crystal & case & functional & remark & d(Si–C) between the attacked and leaving atoms [Å] & r(Si_attacked–O_molecule) [Å] & distance between the O of the molecule and the transferred H [Å] & leaving C–transferred H separation [Å] \\
\hline
hydrogenated amorphous silicon carbon nitride (SiCN:H) with 39 at.% H (model composition Si$_{36}$N$_{22}$C$_{28}$H$_{54}$) & reaction Si-C + H2O → Si-OH + H-C of one molecule with one Si-C bond, at one 1.89 Å bond picked as typical, with the attacked Si bonded to 3 N and 1 C, and the leaving C to 2 H and 2 Si at angles of 107°, 110° and 115° to the bond, in the product & r2SCAN+rVV10 & the glass is a bond-switching model & 3.31 & 1.65 & 2.36 & 1.09 \\